Calculated properties

When tetragonal CsAuCl3 perovskite (I4/mmm) (+0.8% uniaxial strain along [001]) is calculated with HSE06@PBE, the theoretical band gap Eg is 1.11 eV.